Calculated properties

Compound	Symmetry	Method	Remark	Energy of mixing from RuAl and RuSi in the Pm-3m structure [meV/atom]
Ru4AlSi3	Im-3m, no. 229	r²SCAN	doubtful: it includes the strain energy of another functional's geometry	-56.11